Calculated properties

PBE gives LiRhAl2 (Fm-3m) ((001) biaxial strain, ε_∥ = +2%, ε_⊥ = 0) an electronic density of states near the Fermi level (within about 0.2 eV) of 0.377 states/eV per atom and an average v_F of 8.022 10⁵ m/s.